formula; space group; system; theory; remark; electron effective mass [m0]; observed
Rb3TaS4; I-43m; -; SCAN; -; 0.93; -
monoclinic MgLi2SiS2Se2; No. 5; -; MS0; -; 0.52; -
rhombohedral MgLa2SiSe6; No. 148; -; PBEsol; -; 0.63; -
monoclinic GaBr2I; No. 12; external pressure of 2 GPa; r²SCAN; -; 0.55; -
In3GaTe4; -; ultrathin sheet, ε = +1.5% along the shortest lattice translation, zero transverse strain; r²SCAN; -; 0.19; -
columbite-type SnO2; -; -4.5% biaxial strain in (100), no Poisson relaxation; r²SCAN; -; 0.25; unstrained SnO2 (P42/mnm): electron mass 0.3 m_e (density-of-states)
trigonal Ca3HfMn2O9; No. 164; in the unit cell of Sr3HfMn2O9; rSCAN; doubtful; 0.63; -
monoclinic Rb3KCu2P2; No. 6; -; AM05; -; 0.37; -
triclinic C3H6N8; No. 2; +2% biaxial strain in (001), no Poisson relaxation; HSE06+D3(BJ); doubtful; 3.95; -
rhombohedral YGe3O6H3; No. 160; -; mBJ; -; 0.97; -
orthorhombic In2SiO5; No. 62; -; PBEsol; -; 0.30; -
monoclinic GeSi13; No. 8; -; WC; doubtful; 0.26; -
Sn4Se3Te; -; ultrathin sheet, in-plane strain: +1.5%, biaxial; PBEsol; -; 0.12; -
triclinic GaSe2; No. 1; [100] axis strained uniaxially by +0.8%; HSE06; -; 0.24; -
cubic RbPbRhF6; No. 216; -; GLLB-SC; doubtful: the differences between the cells may be largely numerical noise or rounding; 2.00; -
tetragonal CsRb2ReO4; No. 82; -; r²SCAN; doubtful; 2.61; -
monoclinic C6H4S4; No. 14; external pressure of 6 GPa; HISS; -; 0.93; -
C7H6ClNO2; P-1; at 3 GPa; LDA; doubtful; 4.27; -
monoclinic Hg2Zn2S3Te; No. 8; -; TM; doubtful: the gap is so narrow that the bands may be inverted; 0.05; -
triclinic C4H8N10O8; No. 2; external pressure of 1 GPa; rVV10; doubtful; 4.23; -
SrSe4; C2/c; -; PBEsol; -; 0.25; -
trigonal AgHf2N3; No. 164; in the unit cell of NaHf2N3; HSE06; -; 0.59; -
orthorhombic NaSe; No. 64; -; LDA; doubtful: it relaxed to a cell whose proportions differ from the given one's by over 8%; 0.31; -
triclinic C8H12N4; No. 2; -; r2SCAN+D3(BJ); -; 3.69; -